amorphous In-Zn-O with In:Zn = 2:1, In atom (neighbours O at 2.03, 2.08, 2.14 and 2.51 Å; H at 1.78 Å; nearest metal Zn at 2.94 Å; 1.78 Å from the defect) at an O vacancy holding one H (charge +1; as H on metal; the missing O was bonded to 3 In; nearest metals In at 2.0 Å, In at 2.3 Å, In at 3.4 Å, In at 3.6 Å and In at 3.8 Å)
functional: HSE06 on r²SCAN geometries
remark: such values missed their lab check, which had only other elements; a learned potential made the glass
¹¹⁵In NMR quadrupolar coupling parameter C_Q: -216 MHz
EFG asymmetry parameter η: 0.57

amorphous In-Ga-O with In:Ga = 1:2, In atom (bonded to 6 O; 3.18 Å from the defect) at an O vacancy holding one H (charge -1; as H on metal; the missing O was bonded to 2 Ga; nearest metals Ga at 1.4 Å, Ga at 1.7 Å, Ga at 2.6 Å, In at 2.9 Å and In at 3.5 Å)
functional: r2SCAN
remark: such values missed their lab check, which had only other elements; a learned potential made the glass; metals trap two of the electrons, and in HSE06 such forms are almost never as stable as charge +1
¹¹⁵In NMR quadrupolar coupling parameter C_Q: 115 MHz
EFG asymmetry parameter η: 0.68

amorphous In-Ga-O with In:Ga = 2:1, In atom (bonded to 5 O; 3.62 Å from the defect) at an O vacancy (charge +2; the missing O was bonded to 2 In and 2 Ga; nearest metals Ga at 2.3 Å, Ga at 2.3 Å, In at 2.4 Å, In at 2.4 Å and In at 3.6 Å)
functional: r2SCAN
remark: such values missed their lab check, which had only other elements; a learned potential made the glass
¹¹⁵In NMR quadrupolar coupling parameter C_Q: 134 MHz
EFG asymmetry parameter η: 0.27

amorphous In-Ga-O with In:Ga = 1:1, In atom (bonded to 5 O at 2.03 to 2.23 Å), sample 5, generated by quenching, no defect introduced
functional: r2SCAN
remark: such values missed their lab check, which had only other elements; a learned potential made the glass
¹¹⁵In NMR quadrupolar coupling parameter C_Q: -125 MHz
EFG asymmetry parameter η: 0.26

amorphous indium gallium zinc oxide with an atomic ratio of In:Ga:Zn = 4:1:1, In atom (bonded to 5 O; 3.90 Å from the defect) at an O vacancy with one H 3.6 Å away (charge -1; as H on metal; the missing O was bonded to 2 In, 1 Ga and 1 Zn; the metals nearest to the vacant site are Zn at 1.8 Å, In at 1.8 Å, Zn at 2.5 Å, In at 2.7 Å and In at 3.5 Å)
functional: r2SCAN
remark: such values missed their lab check, which had only other elements; a learned potential made the glass; it may ionize in a larger cell; metals trap two of the electrons, and in HSE06 such forms are almost never as stable as charge +1
¹¹⁵In NMR quadrupolar coupling parameter C_Q: -221 MHz
EFG asymmetry parameter η: 0.44

non-crystalline In₂O₃, In atom (bonded to 4 O and 1 H; to 5 O without the defect; 2.04 Å from the defect) at an O vacancy holding two H (charge 0; as two H on metals; the missing O was bonded to 3 In; nearest metals In at 2.2 Å, In at 2.3 Å, In at 2.4 Å, In at 3.2 Å and In at 3.2 Å)
functional: LAK on r²SCAN geometries
remark: such values missed their lab check, which had only other elements; a learned potential made the glass
¹¹⁵In NMR quadrupolar coupling parameter C_Q: -260 MHz

amorphous In-Zn-O with In:Zn = 1:2, In atom (bonded to 5 O; 3.42 Å from the defect) at an O vacancy holding one H (charge +1; as H on metal; the missing O was bonded to 1 In and 3 Zn; nearest metals Zn at 1.9 Å, Zn at 1.9 Å, In at 2.4 Å, Zn at 2.8 Å and In at 3.0 Å)
functional: HSE06 on r²SCAN geometries
remark: such values missed their lab check, which had only other elements; a learned potential made the glass; includes a lasting rearrangement of the glass
¹¹⁵In NMR quadrupolar coupling parameter C_Q: -297 MHz

amorphous indium gallium zinc oxide with an atomic ratio of In:Ga:Zn = 2:3:1, In atom (neighbours O at 2.12, 2.15, 2.15 and 2.30 Å; H at 1.82 Å; nearest metal Zn at 3.04 Å; 1.82 Å from the defect) at interstitial H (charge -1; as H on metal; nearest metals In at 1.8 Å, Ga at 1.9 Å, In at 2.5 Å, Zn at 2.6 Å and In at 3.2 Å)
functional: r2SCAN
remark: such values missed their lab check, which had only other elements; a learned potential made the glass; usually not the lowest form at this charge
¹¹⁵In NMR quadrupolar coupling parameter C_Q: 262 MHz
EFG asymmetry parameter η: 0.38